DFT results

Formula, Symmetry, Case, Theory, Remark, Result
"Zn cluster with 3 atoms on H-covered Si(111), at one H per top Si atom", -, "lowest-energy isomer identified, without surface reaction", GGA-PBEsol, the same calculation in r2SCAN+rVV10 missed its lab check, "island binding energy per atom with respect to well-separated adatoms (> 0 if bound) 0.25 eV; ΔE for detaching one adatom to infinite separation on the surface 0.55 eV; per-atom energy with the bulk metal as zero 1.26 eV; per-atom atomization energy of the supported cluster, to free atoms and the bare surface 0.33 eV"
BH(ads) on Mo(321), -, simulation cell of 1.11 nm² in the surface plane, r²SCAN+rVV10//rev-vdW-DF2, -, "E_form per adsorbate (mean, 0.9 nm⁻², reference states BH3(g), H2(g)) -2.23 eV; E_form per adsorbate (mean, 2.7 nm⁻², reference states BH3(g), H2(g)) -2.22 eV; E_form per adsorbate (mean, 5.4 nm⁻², reference states BH3(g), H2(g)) -2.20 eV; E_form per adsorbate (mean, 8.1 nm⁻², reference states BH3(g), H2(g)) -2.09 eV; E_form per adsorbate (mean, 10.8 nm⁻², reference states BH3(g), H2(g)) -2.06 eV; E_form per adsorbate (mean, 13.5 nm⁻², reference states BH3(g), H2(g)) -2.01 eV"
monoclinic HfO2, "P2_1/c, #14", "oxygen-site vacancy (VO), on O bonded to 4 Hf at 2.20 Å on average, magnetization 1 μB per cell at charge -1 and 2 μB per cell at charge -2", HSE, the spin is unsure; such values missed their lab check, "E(q = -1, R_eq of q = -2) − E(q = -1, R_eq of q = -1) 0.71 eV; Huang–Rhys factor S for relaxation in charge state -1 from the geometry of charge state -2 19; energy of the effective phonon mode at charge -1, 1D configuration coordinate for the -1/-2 transition 27 meV; energy of the effective phonon mode at charge -2, 1D configuration coordinate for the -1/-2 transition 26 meV"
low-density a-InGaZnO4 (ρ = 5.53 g/cm³), -, "Zn atom (bonded to 4 O; 3.45 Å from the defect) at interstitial H (charge -1; as H on metal; nearest metals In at 1.8 Å, In at 2.0 Å, In at 3.3 Å, Zn at 3.4 Å and Ga at 3.4 Å)", r²SCAN, "such values missed their lab check; a learned potential made the glass; usually not the lowest form at this charge; the sign means little, as η is near 1", ⁶⁷Zn NQCC (C_Q) 10.3 MHz; EFG asymmetry parameter η 0.97
adsorbed CH2C(CH)C(CH2)O on Ru(10-11), -, -, rev-vdW-DF2, -, "d(C_ads–Ru_surf), shortest 2.03 Å; d(O_ads–Ru_surf), shortest 2.09 Å; longest C–C bond in the adsorbed species 1.49 Å; adsorbate C–O bond length 1.36 Å"
an adlayer of NH on Al/Ir-terminated IrAl(110), -, 1.02 nm² cell, rev-vdW-DF2, -, work function of the adsorbate-covered surface at 7.8 per nm² 3.35 eV; mean Bader charge per adsorbate at 7.8 per nm² -1.28 e
amorphous In-Ga oxide (In:Ga = 1:1), -, "O atom (bonded to 3 In and 1 Ga; 2.95 Å from the defect) at interstitial H (charge -1; as H on metal; nearest metals Ga at 1.6 Å, Ga at 2.5 Å, Ga at 2.5 Å, In at 2.9 Å and Ga at 3.2 Å)", r²SCAN, such values missed their lab check; a learned potential made the glass; usually not the lowest form at this charge, C_Q (e²qQ/h) of ¹⁷O -1.57 MHz; EFG asymmetry parameter η 0.50
one Ru atom on suspended single-layer 1H-MoS2 with a pair of neighbouring V_S in the upper face, -, -, HSE06+rVV10 on r²SCAN+rVV10 geometries, "not checked against measurements; from below, a trap on the path costs more to leave", "top-to-bottom penetration barrier (E_b) from the as-landed adsorbed state 3.26 eV; E_a for penetration of the sheet from below, from the landing site 1.23 eV"
"fluorinated wz-ZnO(10-10), 11.9 F nm⁻²", -, "ligand transfer F* + CCl4 → Cl* + CFCl3, which hands Cl to a top Zn atom (originally bonded to 4 F and 1 O), lateral cell area of 1.34 nm²", HSE06-D3(BJ)//r²SCAN+rVV10, "r2SCAN+rVV10 missed its lab check on barriers; a higher saddle may lie on the way; the surface is metastable, as it has a lower form", "E_a from the adsorbed state 0.79 eV; apparent activation barrier relative to the separated reactants 0.32 eV; activation energy of the reverse reaction, measured from an intermediate 0.84 eV"
amorphous WO3 with 4.1 OH per nm² (a model of tungsten's native oxide), -, "Mo(CO)6 adsorbed, 1.46 nm² cell", transition-state theory on ωB97M-V//r²SCAN+rVV10, not checked against measurements; one patch of a glass that a learned potential made, "Arrhenius desorption activation energy of the intact molecule at 250 °C 0.55 eV; log10[k_des,mol (s⁻¹)] at 150 °C 10.2; log10[k_des,mol (s⁻¹)] at 250 °C 11.4; log10[k_des,mol (s⁻¹)] at 350 °C 12.3; log10[k_des,mol (s⁻¹)] at 450 °C 12.8"
SiH2Cl* dissociation to SiH2* + Cl* on the CoSi2(110) surface exposing both Co and Si, -, -, optB88-vdW//rev-vdW-DF2, the same calculation in rev-vdW-DF2 missed its lab check, "forward barrier E_a,fwd, referenced to the adsorbed reactant 0.49 eV"
Ta in place of Hf paired with N in place of O at the 180° domain wall on (010) in polar orthorhombic (Pca21) Hf0.5Zr0.5O2, -, "wall migration path with O inside its original cation tetrahedron, cation layers stacked alternately along c, same tetragonal pattern and aligned polar layers across the wall, defect (q = 0) on nonpolar parent sites (0, 0, 0) and (0.25, -0.25, 0.25), O site of coordination number 3, one defect for every 53 Å² of wall", PBEsol on r²SCAN+rVV10 geometries, not checked against measurements, "domain-wall propagation barrier in the absence of the defect, at equal wall area 0.127 eV"
W_Se in free-standing monolayer 2H-WSe2 under 2% biaxial tensile strain, -, -, r²SCAN+rVV10+SOC, such values missed their lab check, transition level ε(2+/1+) measured from the VBM -0.76 eV; transition level ε(2+/1+) measured down from the CBM 1.93 eV; CTL (+2/+1) w.r.t. vacuum -5.93 eV; transition level ε(1+/0) measured from the VBM 0.14 eV; transition level ε(1+/0) measured down from the CBM 1.02 eV; CTL (+1/0) w.r.t. vacuum -5.02 eV
TaN, P-6m2, "WC-type structure, in shear on (10-10) along [-12-10], other stresses relaxed", GGA-PBEsol, -, τ_true at shear strain γ = 1.4% 3.14 GPa; τ_true at shear strain γ = 3.5% 8.10 GPa; τ_true at shear strain γ = 7% 16.3 GPa; τ_true at shear strain γ = 10.5% 23.9 GPa; τ_true at shear strain γ = 14% 30.5 GPa; τ_true at shear strain γ = 17.5% 35.9 GPa
a-Ga2O3 containing one V_O, -, "N = 180 atoms, sample 8", r²SCAN + transition-state theory, a learned potential made the glass; not checked against measurements, log10 of the defect diffusion coefficient in cm²/s for charge state +2 at 100 °C -20.0; log10 of the defect diffusion coefficient in cm²/s for charge state +2 at 200 °C -16.2; log10 of the defect diffusion coefficient in cm²/s for charge state +2 at 300 °C -13.9; log10 of the defect diffusion coefficient in cm²/s for charge state +2 at 400 °C -12.2
wurtzite AlN with Zn on 12.5% of the cation sites and compensating vacancies on 4.17% of the N sites, -, "stress-free, one quasi-random Al42Zn6N46 cell, lowest unconstrained path found for polarization reversal in 48 formula units", DFT-LDA, not checked against measurements, polarization reversal barrier 79.5 meV per formula unit
AlN(10-10) fully covered with Al–NH2 and N–H groups (one adsorbate per top-layer Al or N), -, "band of the wag of NH2 bonded to Al and Hf (mixed with the twist of NH2 bonded to Al and Hf; one mode per cell) at the reacting site after the step N-H* + HfCl4 → N-HfCl3* + HCl, lateral cell size 0.9 nm²", GGA-PBEsol, the product may have lower forms, harmonic wavenumber 853 cm⁻¹
the gas-phase ligand exchange RhCl3 + Si2H6 → RhHCl2 + SiH3SiH2Cl, -, -, ωB97X-D3(BJ), a ground state's spin is unsure, standard entropy of activation at 298 K (p° = 1 bar) on the triplet surface with respect to infinitely separated reactants -146.4 J/(mol K); change in zero-point energy on going from the free reactants to the triplet transition state 3.9 kJ/mol
5-layer stack of WS2 in AbA CaC AbA BcB CaC stacking, -, "stacking listed bottom to top, anions in uppercase", DFT-LDA, not checked against measurements; the LDA lacks long-range dispersion, interlayer E_bind (per interface) 12.09 meV Å⁻²
cubic AlAs, -, "nitrogen at the arsenic position (NAs), charge-neutral", PBEsol (partly with r²SCAN force constants) + T-matrix and Boltzmann transport, the same calculation in r2SCAN missed its lab check, phonon thermal conductivity at room temperature and a defect density of 1 × 10¹⁷ cm⁻³ 70.4 W m⁻¹ K⁻¹; κ_lat(300 K) at a defect concentration of 1×10¹⁸ cm⁻³ 69.6 W m⁻¹ K⁻¹; phonon thermal conductivity at room temperature and a defect density of 1 × 10¹⁹ cm⁻³ 62.6 W m⁻¹ K⁻¹; phonon thermal conductivity at room temperature and a defect density of 1 × 10²⁰ cm⁻³ 39.0 W m⁻¹ K⁻¹; lattice thermal conductivity at room temperature for a defect concentration of 1 × 10²¹ cm⁻³ 15.6 W m⁻¹ K⁻¹
amorphous Al2O3 with 7.2 OH/nm², -, "reaction [C2F3O2]* + MoO2Cl2 → Cl* + [C2F3O2]MoO2Cl* at a full inhibitor layer of CF3COOH (bound by CF3COOH + OH* → C2O2F3* + H2O; 3.6 per nm²), 1.11 nm² supercell, gas pressure 10 Pa", transition-state theory on rev-vdW-DF2//r²SCAN+rVV10, "not checked against measurements; a chelated product may be lower; one patch of a glass that a learned potential made; other bonds change too; the product can fall back, so it assumes a further step that takes 1 s; the slab has a lower form; with estimated vibrations", "log10 of the net turnover frequency in s⁻¹ at 250 °C, neglecting competing reactions -18.6; log10 of the net turnover frequency in s⁻¹ at 400 °C, neglecting competing reactions -17.5; log10 of the net turnover frequency in s⁻¹ at 550 °C, neglecting competing reactions -16.8"
a free-standing (010) film of 6 cation layers cut from monoclinic (P21/c) Hf0.5Zr0.5O2, -, "Hf and Zr in alternate planes, with 2 NH3 taken up on each face per 27 Å² cell", r²SCAN+rVV10, the same calculation in HSE06 missed its lab check; sensitive to the arrangement of H; the k-mesh can miss a band edge, ionisation potential from the bulk valence band maximum at the higher-vacuum-level face 4.80 eV; ionization energy from the bulk VBM at the surface with the lower vacuum level 4.72 eV
"aqueous conversion of [Ru(C3H6NO2)(H2O)4]²⁺ (octahedral, doublet, ligand bound by 1 amine N and 1 carboxyl O) to [Ru(C3H7NO2)(OH)(H2O)3]²⁺ (octahedral, doublet, ligand bound by 1 amine N and 1 carboxyl O, protonated at carboxyl O)", -, "balanced by liquid water; ligand, in any protonation state: β-alaninate", ωB97M-V/SMD//B3LYP-D4 with 12 explicit outer waters and a learned potential's vibrations, not checked against measurements; unsure by about 10 kJ/mol, ΔG⦵ at 25 °C 31.0 kJ/mol
Au atom adsorbed on divacancy-defective free-standing graphene, -, in its adsorbed configuration, r²SCAN+rVV10, the spin state depends on the k-mesh, "Hirshfeld spin population of Au, N↑ − N↓ 0.07 Bohr magnetons; net magnetic moment (spin) 1 Bohr magnetons"